Simulation summary

Task: estimate the DD-PBE0 on HSE06 geometries result for B on Al's site next to Li on Al's site in wurtzite AlN (P63mc) (charge -1, spin 1/2, about C1 symmetry, nucleus: Al with 4 N at 1.87 to 1.95 Å, 1.95 Å from the atom with the most spin).
Answer: quadrupole coupling eQVzz/h of ²⁷Al 5.52 MHz and net spin on the atom (in its Voronoi cell) -0.001 electrons